* Mg3ZnS3Te [R3m]: PET-MAD-S 1.6 (machine-learned potential) GH 22.41 GPa, Young's modulus (Voigt–Reuss–Hill average) 59.15 GPa, C11 90.52 GPa, C12 37.42 GPa, C13 34.72 GPa, C33 97.49 GPa